{"compound": "InGaZnO4", "space_group": "P2/m", "system": "Zn on Ga's site, with its cations ordered, net spin 1 μB at charge 0 and 0 μB at charge -1", "method": "HISS", "generalized coordinate change ΔQ, charge states 0/-1 [amu^½ Å]": 2.98, "maximum atomic displacement between charge states 0 and -1 [Å]": 0.15}
{"compound": "c-Si", "system": "interstitial fluorine neighboring a substitutional gold atom (F_i–Au_Si), net spin moment: 2 μB for charge 0, 1 μB for charge -1", "method": "DD-r²SCAN", "remark": "it has rearranged away from the named sites; the spin is unsure", "generalized coordinate change ΔQ, charge states 0/-1 [amu^½ Å]": 7.63, "maximum atomic displacement between charge states 0 and -1 [Å]": 0.85}
{"compound": "β-Si3N4", "space_group": "P63/m", "system": "Ag on Si's site, net spin 4 μB at charge +1 and 3 μB at charge 0", "method": "r2SCAN meta-GGA", "remark": "the spin is unsure; one charge would lose its carrier to a band", "generalized coordinate change ΔQ, charge states +1/0 [amu^½ Å]": 0.93, "maximum atomic displacement between charge states +1 and 0 [Å]": 0.07}
{"compound": "wurtzite GaN", "space_group": "P6_3mc, no. 186", "system": "germanium substitutional on nitrogen (GeN), net spin moment: 2 μB for charge +1, 1 μB for charge 0", "method": "r2SCAN meta-GGA", "generalized coordinate change ΔQ, charge states +1/0 [amu^½ Å]": 1.61, "maximum atomic displacement between charge states +1 and 0 [Å]": 0.10}
{"compound": "α-quartz SiO2", "space_group": "P3_221, no. 154", "system": "yttrium substitutional on silicon (YSi), net spin moment: 1 μB for charge 0, 0 μB for charge -1", "method": "HISS", "remark": "it has rearranged away from the named sites", "generalized coordinate change ΔQ, charge states 0/-1 [amu^½ Å]": 11.62, "maximum atomic displacement between charge states 0 and -1 [Å]": 1.01}
{"compound": "monoclinic HfO2", "system": "barium substitutional on hafnium (BaHf), net spin moment: 0 μB for charge 0, 1 μB for charge -1", "method": "DD-r²SCAN", "remark": "one charge is never the lowest (negative U)", "generalized coordinate change ΔQ, charge states 0/-1 [amu^½ Å]": 4.60, "maximum atomic displacement between charge states 0 and -1 [Å]": 0.44}
{"compound": "m-ZrO2", "system": "rhodium substitutional on zirconium (RhZr), net spin moment: 1 μB for charge -4, 0 μB for charge -5, metastable defect configuration for charge -4", "method": "r2SCAN meta-GGA", "remark": "one charge is never the lowest (negative U); it has rearranged away from the named sites", "generalized coordinate change ΔQ, charge states -4/-5 [amu^½ Å]": 7.05, "maximum atomic displacement between charge states -4 and -5 [Å]": 0.67}
{"compound": "HfZrO4 (hafnium zirconium oxide)", "space_group": "Pc, no. 7", "system": "gallium substitutional on hafnium (GaHf), net spin moment: 2 μB for charge +1, 1 μB for charge 0, metastable defect configuration for charge +1", "method": "r2SCAN meta-GGA", "remark": "the same atoms are lower as another defect; one charge would lose its carrier to a band", "generalized coordinate change ΔQ, charge states +1/0 [amu^½ Å]": 2.04, "maximum atomic displacement between charge states +1 and 0 [Å]": 0.09}
{"compound": "Si dangling bond (backed by three O) near the interface of SiO2 on Si(001) under 1.5% biaxial tension", "system": "z = 3.6 Å into amorphous SiO2, with z = 0 at interface 2", "method": "HSE06 hybrid DFT", "remark": "one site in one model; one charge is only metastable; this method missed its lab check", "offset ΔQ of the potential energy minima in the configuration coordinate diagram, +1/0 [amu^½ Å]": 3.3}
{"compound": "4H-SiC", "system": "tantalum substitutional on silicon (TaSi), Si_k site, net magnetic moment 1 μB when the charge is 0 and 2 μB when it is -1", "method": "DD-r²SCAN", "generalized coordinate change ΔQ, charge states 0/-1 [amu^½ Å]": 2.03, "maximum atomic displacement between charge states 0 and -1 [Å]": 0.14}
{"compound": "V_O defect in the interface region of a-HfO2 on a-Al2O3", "system": "within a-Al2O3, 4.2 Å beyond interface 2, first shell of 3 Al", "method": "HSE06 hybrid DFT", "remark": "one site in one model; a nearby site is lower; a lower state of another sort isn't counted; a lower structure may be missing; this method missed its lab check; includes rebonding", "offset ΔQ of the potential energy minima in the configuration coordinate diagram, +2/0 [amu^½ Å]": 15.9}
{"compound": "interstitial H near the strained-Si0.5Ge0.5/Si(001) interface (pseudomorphic)", "system": "0.0 Å into the Si from interface 1, bonded to 1 Ge + 1 Si at charge +1, bonded to 1 Si at charge -1", "method": "HSE06 hybrid DFT", "remark": "one site in one model; this method missed its lab check; includes rebonding", "offset ΔQ of the potential energy minima in the configuration coordinate diagram, +1/-1 [amu^½ Å]": 6.8}
{"compound": "alpha-Al2O3", "space_group": "R-3c, no. 167", "system": "iron substitutional on aluminum (FeAl), net spin moment: 4 μB for charge +1, 5 μB for charge 0, metastable defect configuration for charge +1", "method": "HISS", "generalized coordinate change ΔQ, charge states +1/0 [amu^½ Å]": 1.44, "maximum atomic displacement between charge states +1 and 0 [Å]": 0.14}
{"compound": "C", "space_group": "Fd-3m", "system": "Ni on C's site, net spin 2 μB at charge 0 and 3 μB at charge -1", "method": "HSE06 hybrid DFT", "remark": "the spin is unsure", "generalized coordinate change ΔQ, charge states 0/-1 [amu^½ Å]": 0.84, "maximum atomic displacement between charge states 0 and -1 [Å]": 0.09}
{"compound": "interstitial H near the interface of Al2O3 on GaN(0001)", "system": "3.7 Å into the amorphous Al2O3 from interface 1, the Ga face, (0001), of GaN against Al2O3, bonded to 1 O at charge +1, bonded to 2 Al at charge -1", "method": "HSE06 hybrid DFT", "remark": "one site in one model; its depth differs with its charge; this method missed its lab check; includes rebonding", "offset ΔQ of the potential energy minima in the configuration coordinate diagram, +1/-1 [amu^½ Å]": 9.6}
{"compound": "diamond-cubic Ge", "space_group": "Fd-3m", "system": "Co on Ge's site, net spin 2 μB at charge -1 and 3 μB at charge -2", "method": "HISS", "remark": "this level is far from its measurements", "generalized coordinate change ΔQ, charge states -1/-2 [amu^½ Å]": 1.58, "maximum atomic displacement between charge states -1 and -2 [Å]": 0.07}
{"compound": "wurtzite AlN", "space_group": "P63mc", "system": "interstitial H, net spin 1 μB at charge 0 and 0 μB at charge -1", "method": "HSE06 hybrid DFT", "remark": "one charge is never the lowest (negative U)", "generalized coordinate change ΔQ, charge states 0/-1 [amu^½ Å]": 1.51, "maximum atomic displacement between charge states 0 and -1 [Å]": 0.22}
{"compound": "beta-Ga2O3", "system": "arsenic substitutional on oxygen (AsO), 4-coordinate O site, mean O–Ga bond length 2.01 Å, spin-only moments 1 μB (charge +4) and 0 μB (charge +3)", "method": "HSE06 hybrid DFT", "remark": "it has rearranged away from the named sites; one charge is never the lowest (negative U); an unsure charge correction", "generalized coordinate change ΔQ, charge states +4/+3 [amu^½ Å]": 6.91, "maximum atomic displacement between charge states +4 and +3 [Å]": 0.70}